Computed values

[r2SCAN] NaMgZnBeScSe5 (P1), anion: Se: reaction energy for hydrolysis to H2Se = -1.51 eV per H₂O
[r2SCAN] Cs2GaAlSe4 (C2), anion: Se: reaction energy for hydrolysis to H2Se = -0.69 eV per H₂O